Relaxed structures from a DFT study of Sn (I41/amd); white-tin-type structure, in tension along [100]

They can include metastable forms, forms that only their symmetry keeps from distorting, and reference structures, such as a clean host or a free molecule. Many lattices were held, and may come from another functional.

The crystal (Sn), relaxed in r2SCAN with its tensile strain held at 1% and its other strains free:
{"group": "Imma", "cell": {"a": 5.855, "b": 5.946, "c": 3.187}, "sites": [["Sn", "4e", 0, 0.25, 0.1122]]}

The crystal (Sn), relaxed in r2SCAN with its tensile strain held at 2.5% and its other strains free:
{"group": "Imma", "cell": {"a": 5.802, "b": 6.034, "c": 3.187}, "sites": [["Sn", "4e", 0, 0.25, 0.0925]]}

The crystal (Sn), relaxed in r2SCAN with its tensile strain held at 5% and its other strains free:
{"group": "Imma", "cell": {"a": 5.6, "b": 6.181, "c": 3.24}, "sites": [["Sn", "4e", 0, 0.25, 0.004]]}

The crystal (Sn), relaxed in r2SCAN with its tensile strain held at 3.75% and its other strains free:
{"group": "Imma", "cell": {"a": 5.746, "b": 6.108, "c": 3.196}, "sites": [["Sn", "4e", 0, 0.25, 0.0729]]}

The crystal (Sn), relaxed in r2SCAN with its tensile strain held at 4.37% and its other strains free:
{"group": "Imma", "cell": {"a": 5.71, "b": 6.144, "c": 3.203}, "sites": [["Sn", "4e", 0, 0.25, 0.061]]}

The crystal (Sn), relaxed in r2SCAN with its tensile strain held at 4.69% and its other strains free:
{"group": "Imma", "cell": {"a": 5.672, "b": 6.163, "c": 3.214}, "sites": [["Sn", "4e", 0, 0.25, 0.0478]]}

The crystal (Sn), relaxed in PBEsol with its tensile strain held at 1% and its other strains free:
{"group": "Imma", "cell": {"a": 5.786, "b": 5.893, "c": 3.154}, "sites": [["Sn", "4e", 0, 0.25, 0.1062]]}

The crystal (Sn), relaxed in PBEsol with its tensile strain held at 5% and its other strains free:
{"group": "Imma", "cell": {"a": 5.549, "b": 6.127, "c": 3.204}, "sites": [["Sn", "4e", 0, 0.25, 0.0009]]}

The crystal (Sn), relaxed in PBEsol with its tensile strain held at 3.75% and its other strains free:
{"group": "Imma", "cell": {"a": 5.551, "b": 6.054, "c": 3.206}, "sites": [["Sn", "4e", 0, 0.25, 0.0014]]}

The crystal (Sn), relaxed in PBEsol with its tensile strain held at 3.12% and its other strains free:
{"group": "Imma", "cell": {"a": 5.554, "b": 6.017, "c": 3.208}, "sites": [["Sn", "4e", 0, 0.25, 0.9996]]}

The crystal (Sn), relaxed in PBEsol with its tensile strain held at 1.75% and its other strains free:
{"group": "Imma", "cell": {"a": 5.732, "b": 5.937, "c": 3.161}, "sites": [["Sn", "4e", 0, 0.25, 0.0875]]}

The crystal (Sn), relaxed in PBEsol with its tensile strain held at 1.38% and its other strains free:
{"group": "Imma", "cell": {"a": 5.758, "b": 5.915, "c": 3.158}, "sites": [["Sn", "4e", 0, 0.25, 0.0968]]}

The crystal (Sn), relaxed in PBEsol with its tensile strain held at 2.13% and its other strains free:
{"group": "Imma", "cell": {"a": 5.703, "b": 5.959, "c": 3.166}, "sites": [["Sn", "4e", 0, 0.25, 0.0773]]}

The crystal (Sn), relaxed in PBEsol with its tensile strain held at 2.81% and its other strains free:
{"group": "Imma", "cell": {"a": 5.641, "b": 5.999, "c": 3.181}, "sites": [["Sn", "4e", 0, 0.25, 0.0555]]}

The crystal (Sn), relaxed in PBEsol with its tensile strain held at 2.5% and its other strains free:
{"group": "Imma", "cell": {"a": 5.682, "b": 5.981, "c": 3.17}, "sites": [["Sn", "4e", 0, 0.25, 0.0695]]}

The crystal (Sn), relaxed in RPBE with its tensile strain held at 1% and its other strains free:
{"group": "Imma", "cell": {"a": 5.943, "b": 6.062, "c": 3.251}, "sites": [["Sn", "4e", 0, 0.25, 0.1043]]}

The crystal (Sn), relaxed in RPBE with its tensile strain held at 2.5% and its other strains free:
{"group": "Imma", "cell": {"a": 5.706, "b": 6.152, "c": 3.303}, "sites": [["Sn", "4e", 0, 0.25, 0.0052]]}

The crystal (Sn), relaxed in RPBE with its tensile strain held at 0.5% and its other strains free:
{"group": "Imma", "cell": {"a": 5.972, "b": 6.032, "c": 3.25}, "sites": [["Sn", "4e", 0, 0.25, 0.1145]]}

The crystal (Sn), relaxed in RPBE with its tensile strain held at 1.38% and its other strains free:
{"group": "Imma", "cell": {"a": 5.913, "b": 6.085, "c": 3.254}, "sites": [["Sn", "4e", 0, 0.25, 0.0945]]}

The crystal (Sn), relaxed in RPBE with its tensile strain held at 2.13% and its other strains free:
{"group": "Imma", "cell": {"a": 5.847, "b": 6.13, "c": 3.265}, "sites": [["Sn", "4e", 0, 0.25, 0.0729]]}

The crystal (Sn), relaxed in RPBE with its tensile strain held at 1.94% and its other strains free:
{"group": "Imma", "cell": {"a": 5.865, "b": 6.118, "c": 3.263}, "sites": [["Sn", "4e", 0, 0.25, 0.0784]]}

The crystal (Sn), relaxed in RPBE with its tensile strain held at 1.75% and its other strains free:
{"group": "Imma", "cell": {"a": 5.885, "b": 6.107, "c": 3.258}, "sites": [["Sn", "4e", 0, 0.25, 0.0852]]}
